DFT results

Within r2SCAN meta-GGA, a tetragonal Ta₂Ru(103) slab in No. 139 (top layer Ta₂Ru, then Ta₂Ru) is found to have a Ta surface-atom displacement along the outward normal, referenced to the slab center of 0.02 angstrom and a Ru surface-atom displacement along the outward normal, referenced to the slab center of -0.21 angstrom.

a hexagonal SrPt₃Al₂(0001) slab in No. 191 (top layer half a layer of SrAl₂, then 3 Pt) was studied in r2SCAN meta-GGA, where its Sr surface-atom displacement along the outward normal, referenced to the slab center equals -0.34 angstrom and its Al surface-atom displacement along the outward normal, referenced to the slab center equals -0.14 angstrom.

a CdI2-type TiCl₂(112̄1) slab (top layer Cl, then Ti) was studied in r²SCAN+U+rVV10, where its Cl surface-atom displacement along the outward normal, referenced to the slab center equals 0.06 angstrom.

a monoclinic Ge(SeO₃)₂(010) slab in No. 14 (top layer O, then O, Se, O and Ge) was studied in r2SCAN meta-GGA, where its O surface-atom displacement along the outward normal, referenced to the slab center equals 0.54 angstrom.

Within r2SCAN meta-GGA, a cubic BaPtSi(100) slab in No. 198 (top layer Si, then Ba) is found to have a Si surface-atom displacement along the outward normal, referenced to the slab center of -0.10 angstrom.

The (11-1) surface of FeP3O11 in C2/c (ending in O over half a plane of O, O, P, half a plane of O, O, O and P) was studied in r²SCAN+U, where its O surface-atom displacement along the outward normal, referenced to the slab center equals 0.05 angstrom.

Within r2SCAN meta-GGA, the (100) surface of Nb4CoP in P4/mcc (ending in half a plane of P over Nb) is found to have a P surface-atom displacement along the outward normal, referenced to the slab center of -0.21 angstrom.

Within r2SCAN meta-GGA, an A15 Mo₃Ge(100) slab (top layer half a layer of Mo, then Mo₂Ge) is found to have a Mo surface-atom displacement along the outward normal, referenced to the slab center of -0.27 angstrom.

an orthorhombic Ca₃Au₃In(001) slab in No. 62 (top layer CaAu, then Au) was studied in r2SCAN meta-GGA, where its Au surface-atom displacement along the outward normal, referenced to the slab center equals -0.04 angstrom and its Ca surface-atom displacement along the outward normal, referenced to the slab center equals -0.17 angstrom.

a monoclinic Mn(H₂PO₄)₂·2H₂O(100) slab in No. 14 (top layer half a layer of O, then H) was studied in r²SCAN+U+rVV10, where its O surface-atom displacement along the outward normal, referenced to the slab center equals 0.14 angstrom.

a tetragonal CrGeSbO₆(110) slab in No. 102 (top layer 3 O, then Cr₂Ge₂Sb₂O₆) was studied in r²SCAN+U, where its O surface-atom displacement along the outward normal, referenced to the slab center equals 0.02 angstrom.

Within r2SCAN meta-GGA, a rhombohedral Ag₃AuS₂(022̄1) slab in No. 155 (top layer S, then Ag) is found to have a S surface-atom displacement along the outward normal, referenced to the slab center of 0.30 angstrom.